Calculated properties

amorphous HfO2 surface with an OH density of 6.7 nm⁻², reaction Mo(PhEt)2 → Mo(PhEt)* + PhEt (Mo(PhEt)2 = bis(ethylbenzene)molybdenum), 1.19 nm² cell, gas at 10 Pa | transition-state theory on HSE06-D3(BJ)//r2SCAN+rVV10 (remark: r2SCAN+rVV10 missed its lab check on sticking probabilities; a lower path may exist; an approximate top, which may be no true saddle; crowded by its periodic images; its electronic state is in doubt; one patch of a glass that a learned potential made; the saddle covers only part of the step; with estimated vibrations) | log₁₀ of the net reaction rate per surface site (s⁻¹) at 150 °C, side reactions ignored: -13.0 | log₁₀ of the net reaction rate per surface site (s⁻¹) at 250 °C, side reactions ignored: -8.3 | log₁₀ of the net reaction rate per surface site (s⁻¹) at 350 °C, side reactions ignored: -6.4 | log₁₀ of the net reaction rate per surface site (s⁻¹) at 450 °C, side reactions ignored: -5.7
amorphous SiO2 surface with an OH density of 4.1 nm⁻², reaction AlHMe2 → AlC2H6* + H* (AlHMe2 = hydridodimethylaluminium) at a full inhibitor layer of (dimethylamino)trimethylsilane (bound by SiMe3(NMe2) + H* → SiC3H9* + C2H7N; 2.8 per nm²), 1.45 nm² cell, gas at 10 Pa | transition-state theory on r2SCAN+rVV10 (remark: not checked against measurements; one patch of a glass that a learned potential made; the slab has a lower form; with estimated vibrations) | log₁₀ of the net reaction rate per surface site (s⁻¹) at 150 °C, side reactions ignored: -2.7 | log₁₀ of the net reaction rate per surface site (s⁻¹) at 250 °C, side reactions ignored: -2.7 | log₁₀ of the net reaction rate per surface site (s⁻¹) at 350 °C, side reactions ignored: -2.6
TiN(111), with a full layer of O in the places of the next N, and H on one O in three, carrying the product of O-H* + Mo(NMe2)4 → O-Mo(NMe2)3* + HNMe2, reaction Mo(NMe2)3* + H2 → MoH(NMe2)2* + HNMe2, 0.93 nm² cell, gas at 10 Pa | transition-state theory on rev-vdW-DF2//r2SCAN+rVV10 (remark: not checked against measurements; the precursor's own reaction is doubtful) | log₁₀ of the net reaction rate per surface site (s⁻¹) at 150 °C, side reactions ignored: -16.1 | log₁₀ of the net reaction rate per surface site (s⁻¹) at 250 °C, side reactions ignored: -12.5 | log₁₀ of the net reaction rate per surface site (s⁻¹) at 350 °C, side reactions ignored: -10.0 | log₁₀ of the net reaction rate per surface site (s⁻¹) at 450 °C, side reactions ignored: -8.2